Simulation summary

Crystal	Symmetry	System	Method	Remark	Result
Sc4TiNb4N2	I4/mmm	-	DFT-r2SCAN	-	enthalpy of formation -0.72 eV per atom
CaMg5Ta2O2N6	Pm, monoclinic	-	DFT-r2SCAN	-	electronic part of the relative permittivity (εel) 6.72; wavenumber of the lowest optical phonon at the Γ point 99 cm-1; highest optical phonon frequency for q → 0 including the nonanalytic term 794 cm-1; average polar-mode frequency ⟨ω⟩ 245 cm-1
Rb4Au3Br	Im-3m	-	the Wannier-Mott model (on r2SCAN's masses and permittivity)	by the Wannier-Mott model	calculated Eb of the optical-gap exciton 0.09 eV
Sn2Se3	Pnma	temperature: 300	r2SCAN+rVV10	-	κL,c(300 K) from DFT (r2SCAN) + phonon BTE 0.48 W m-1 K-1